First-principles data

ZrRuRhAl (1 1 1) [#216], outermost layer a half layer of Rh, subsurface Zr / r²SCAN / WF: 3.5 eV
SrCa8As6 [#148], C-on-As substitution / r2SCAN+rVV10 with HSE06 band edges / emission FWHM at 300 K for electron capture in charge state 0: 0.35 eV
Ca5MgTe6 [#12], F-on-Te substitution, Wyckoff 4i, x = 0.26, y = 0, z = 0.74, growth conditions giving the defect its lowest formation energy / r2SCAN+rVV10 with HSE06 band edges / defect formation energy with EF halfway between the VBM and CBM: 1.49 eV
LaIr2Si2 [I4/mmm], (001) surface, ending in half a plane of La over Si / r²SCAN / outward relaxation of surface La atoms relative to the slab center: -0.27 Å
Sr6CaZr(BO3)6 [#148], neutral missing Zr atom, Zr-rich limit / r²SCAN / unrelaxed E_form: 16.71 eV / ΔM_tot: 4 μ_B
PbSb2O6-type CaSb2O6 (10-11) [#162], outermost layer O, subsurface O and Sb, from the bulk band edges / r²SCAN / ionization potential: 8.0 eV
TaS5 [#11] / r2SCAN+rVV10 / E_exf: 18.0 meV Å⁻² / layer exfoliation energy (ΔE_exf): 61 meV/atom / Fermi-level DOS of the isolated layer: 0.27 per eV per atom / single-layer work function Φ: 4.93 eV / M_tot (monolayer): 0.12 μB per formula unit
SrMg2S3 [#164], Mg self-interstitial / DD-RSH-CAM (remark: further charges may be stable) / (2+/+) defect level above the top of the valence band: 4.07 eV / (2+/+) defect level below the bottom of the conduction band: 0.12 eV / (+/0) defect level above the top of the valence band: 4.16 eV / donor ionization energy (+/0): 0.03 eV
SrSeO3 [P21/c], F on O's site, site 4e at 0.1 0.66 0.6 / HSE06 (remark: further charges may be stable) / (+/0) defect level above the top of the valence band: 2.40 eV / donor ionization energy (+/0): 3.49 eV / acceptor ionization energy (0/-): 3.04 eV / (0/-) defect level below the bottom of the conduction band: 2.85 eV
BaSn0.25Nb0.75O3 [#221], chemically disordered alloy / r²SCAN / mean abs. μ_spin in Nb spheres: 0.11 μ_B
K3Mn2O8 (01-12) [#166], outermost layer O, subsurface K / r²SCAN / WF: 4.4 eV
ordered Mg0.5Cd0.5Te (0 1 0) [#8], outermost layer MgCdTe2, subsurface MgCdTe2, from the bulk band edges / HSE06 / ionization potential: 6.1 eV